CaSiN₂(110) slab (I-42d), 5.5 Å thick film by DFT-PBEsol → ionisation energy 4.32 eV
Rb₂CdSnCl₆ (R-3), Ba_Rb, 1-in-8 replacement by MACE-MPA-0+D3(BJ) (machine-learned potential) → ΔE_sub -1.89 eV
Hf₃Ni₄As₄ (Fmm2), neutral Vac_Hf (site 1 of 2), supercell of 33 atoms by LAK → computed energy of the lowest unoccupied state relative to the highest occupied state 0.000 eV
LaBS3 (P21/m) by DFT-r2SCAN → mean atomic volume 22.0 Å3/atom
Nb₂MoTe₆ (C2/m), two-dimensional crystal, 2 layers thick by rev-vdW-DF2 → work function φ 4.94 eV
WPt₃ (P6₃/mmc) by DFT-PBEsol → average DOS within approximately ±0.4 eV of the Fermi level 0.619 states/eV per atom
InGaAl₃Sb₅ (P1), As_Sb (next to 2 Al and 2 In), 1-in-15 replacement by GW (G0W0 from r2SCAN) → computed maximum bandgap in the neighbourhood of the Fermi energy 1.339 eV, computed energy of the lowest unoccupied state relative to the highest occupied state 1.339 eV
Ti₄AuC₂Sb(11-20) slab (P-6m2), 6.2 Å thick film by DFT-r2SCAN → surface energy σ 1.85 J m⁻²
KB3S5 (P1), Ga substituting for B (site 2 of 3), 1 in 12 by DFT-HSE06 → computed maximum bandgap in the neighbourhood of the Fermi energy 3.592 eV, computed energy of the lowest unoccupied state relative to the highest occupied state 3.592 eV
TaPtZn₂(110) slab (P4mm), 8.0 Å thick film by HSE03+SOC → average DOS within approximately ±0.2 eV of the Fermi level 0.439 states/eV per atom
Nb₂CrRu(110) slab (P4/mmm), 6.6 Å thick film by mBEEF → average DOS within approximately ±0.2 eV of the Fermi level 0.731 states/eV per atom, spin polarisation of the electronic states near the Fermi level -21.29 %, largest single-site spin moment (m_max) 2.986 μ_B
Mg₃IrCu₂ (P-3m1), neutral Vac_Mg (next to 7 Cu, 1 Ir and 6 Mg), 48-atom supercell, referenced to the pure elements by DFT-r2SCAN → formation energy E_f 1.23 eV
Sc₅Co₂Ag (Fmmm), Pd_Ag, 1-in-4 replacement by r2SCAN+SOC → average DOS within approximately ±0.4 eV of the Fermi level 0.936 states/eV per atom
Cs₂Li₃GaO₄ (Ibam), Ni_Li (site 2 of 2), 1-in-12 replacement by DFT-PBEsol → ΔE_sub 3.71 eV
Ca₂Pt₄CuGe₃ (P-4m2) by AM05 → average DOS within approximately ±0.4 eV of the Fermi level 0.489 states/eV per atom
AgTeF6 (Fm-3m) by DFT-r2SCAN → mean atomic volume 19.9 Å3/atom
D022 Pd₃In, Hg_In, 1-in-8 replacement by DFT-r2SCAN → ΔE_sub 1.24 eV
W₃Pt₁₁ (Pm), neutral Vac_Pt (site 2 of 6), 28-atom supercell, Pt-rich conditions by PET-MAD-S 1.6 (machine-learned potential) → formation energy E_f 1.77 eV
Ca₂BN₂F(001) slab (Pnma), 9.9 Å thick film by DFT-HSE06 → ionisation energy 5.14 eV
BeSiSb₂ (I-42d) by DFT-PBEsol → computed direct band gap 0.722 eV
Y₅Sc₃As₇P (R3m) by DFT (LDA) (remark: doubtful: it includes the strain energy of another functional's geometry) → formation energy referenced to the R-3m phases of Y₅Sc₃As₈ and Y₅Sc₃P₈ 4.883 meV/atom
t-HfO₂, Co_Hf, 12.5% Co-doped by MGGAC (remark: doubtful: the run may have ended in a false, metastable or unconverged electronic or spin state) → cell spin magnetic moment 0.997 μ_B, largest single-site spin moment (m_max) 1.346 μ_B
Ba₅InGa₂ (Fmmm), Zn_Ga, 1-in-8 replacement by DFT-HSE06 → ΔE_sub 0.48 eV
SbTe₅ (P2/m) by r2SCAN+SOC → average DOS within approximately ±0.4 eV of the Fermi level 0.419 states/eV per atom